First-principles data

compound & space group & method & electron-phonon resistivity at 300 K [uOhm cm] \\
\hline
cubic Be13 Sr1 & Fm-3c, No. 226 & r2SCAN & 17.0 \\
tetragonal Rh2 Sn2 Sr1 & P4/nmm, No. 129 & PBEsol with spin–orbit coupling & 37.0 \\
rhombohedral Ga2 Sc2 Te1 & R-3m, No. 166 & PBEsol with spin–orbit coupling & 24.0 \\
fct iron platinum & - & PBEsol & 3.9 \\
trigonal Al2 Si2 Y1 & P-3m1, No. 164 & r2SCAN & 15.0 \\
La2InGe2 & P4/mbm & r2SCAN & 63.0 \\
rhombohedral Mo3 W1 & R-3m, No. 166 & PBEsol with spin–orbit coupling & 5.7 \\
shandite-type Ni3In2Se2 & - & r2SCAN & 37.0 \\
cubic Au1 C1 Ti3 & Pm-3m, No. 221 & r2SCAN & 28.0 \\
LaRhIr & Imma & PBEsol with spin–orbit coupling & 66.0 \\
hexagonal Ba1 In9 Ir2 & P6/mmm, No. 191 & r2SCAN & 33.0 \\
orthorhombic Ta1 W1 & Imma, No. 74 & PBEsol with spin–orbit coupling & 7.4 \\
orthorhombic Ca2 Cu1 Ir2 & Immm, No. 71 & r2SCAN & 10.0 \\
Ta5As4 & I4/m & PBEsol with spin–orbit coupling & 54.0 \\
hexagonal Hf1 Mo1 P1 & P-62m, No. 189 & PBEsol with spin–orbit coupling & 50.0 \\
C15 LaNi2 & Fd-3m & r2SCAN & 33.0 \\